{"compound": "Ta2O5", "space_group": "Cmmm", "system": "(010) surface, 19.5 Å film", "method": "DFT-r2SCAN", "mean nearest-neighbour distance [Å]": 1.933, "film thickness measured between the outermost atomic centers [Å]": 17.56, "shortest interatomic distance [Å]": 1.881}
{"compound": "NbSbSe4", "system": "Pb dopant on a Sb site (Pb_Sb) in a sheet, under +3% of biaxial strain in its plane, 25% Pb", "method": "DFT-PBEsol", "electronic density of states near the Fermi level (within about 0.4 eV) [states/eV per atom]": 0.261}
{"compound": "trigonal CHfNW", "space_group": "P3m1, #156", "system": "Nb dopant on a Hf site (Nb_Hf), 1 in 9", "method": "SCAN", "remark": "doubtful: it includes the strain energy of another functional's geometry", "substitution energy [eV]": 0.31}
{"compound": "Hf3ZnN", "space_group": "Cmcm", "system": "C substituting for N, 1 in 6", "method": "DFT-r2SCAN", "remark": "doubtful", "substitution energy [eV]": 1.70}
{"compound": "monoclinic Bi4SSe5", "space_group": "C2/m, #12", "system": "2D sheet, 1 layer", "method": "PBE+D3(BJ)", "mean nearest-neighbour distance [Å]": 2.884, "distance between the outermost atomic planes [Å]": 7.026, "lattice constant a [Å]": 4.101, "b lattice parameter [Å]": 7.101}
{"compound": "hexagonal zinc metatitanate", "experiment": "formation enthalpy -309.1 kcal/mol (298 K)", "method": "DFT-PBE", "remark": "doubtful: it includes the strain energy of another functional's geometry", "heat of formation [eV/atom]": -2.37}
{"compound": "cubic Ag2Na", "space_group": "Fd-3m, #227", "system": "neutral Na vacancy (V_Na), 24-atom cell", "method": "PBE+D3(BJ)", "electronic density of states near the Fermi level (within about 0.4 eV) [states/eV per atom]": 0.286}
{"compound": "monoclinic AgP2SbSe6", "space_group": "C2, #5", "system": "2D sheet, 2 layers", "method": "r2SCAN+D3(BJ)", "cleavage energy [J m-2]": 0.29}